At the v2-sregTM level, the point defect Hf_i^× in trigonal Hf2 Nb1 S3 Te3 in P3m1 (calculated in a cell of 36 atoms) shows a density of states within about 0.4 eV of the Fermi level of 0.333 states/eV per atom.
According to DFT-r2SCAN, the point defect v_V^× (site 1 of 2) in trigonal C3 Hf1 Ta1 V1 in P3m1 (48-atom simulation cell, with respect to the elemental phases) has a formation energy of 5.64 eV.
According to DFT-PBEsol, hexagonal Ga1 Ni1 Pt1 Sc1 in P63mc has a volume of 15.4 Å³/atom.
According to SevenNet-l3i5 (machine-learned potential), monoclinic Cl1 Cr2 F2 I5 Tl4 in C2/m has a volume of 31.5 Å³/atom.
At the PET-OMAD-S (machine-learned potential) level, the point defect N_S in orthorhombic Cu2 Ge1 S2 Te1 in Imm2 (1-in-10 replacement) shows a substitution energy of 1.76 eV.
According to DFT-r2SCAN, the point defect Ga_Ge in rhombohedral B2 Ba1 Ge1 O6 in R-3 (1-in-7 replacement) has a net spin moment of the cell of 1 μB and a largest spin moment on one atom of 0.065 μB.
According to BEEF-vdW, Mg2Y3Au3Zn in Amm2 (remark: doubtful: it includes the strain energy of another functional's geometry) has a formation energy of -0.65 eV/atom.
At the HSEsol level, the point defect Sn_Si in tetragonal C1 La1 Mo2 Si2 in P4/mmm (1-in-8 replacement) shows a density of states within about 0.4 eV of the Fermi level of 0.348 states/eV per atom.
According to rev-vdW-DF2, the point defect W_Hf in tetragonal Co1 Ge2 Hf1 in P4/nmm (1-in-8 replacement) has a density of states within about 0.4 eV of the Fermi level of 0.552 states/eV per atom.
At the rev-vdW-DF2 level, the point defect Ti_i^× in monoclinic Bi1 Ti3 in C2 (calculated in a cell of 32 atoms) shows a density of states within about 0.4 eV of the Fermi level of 1.172 states/eV per atom.
According to r²SCAN+rVV10, tetragonal Cr8 W1(110) in I4/mmm (6.1 Å thin film) has a work function of 4.96 eV.
According to DFT-PBEsol, tetragonal Cu2 Hg1 S4 Si1 in I-42m has a mean electron effective mass of 0.13 m_e.